LDA (VWN) predicts that tetragonal Ca4BiTe2Cl [No. 139] (remark: doubtful) has an electron effective mass of 0.38 electron masses. GLLB-SC predicts that PtSiS [Pca21] has an electron effective mass of 0.25 electron masses.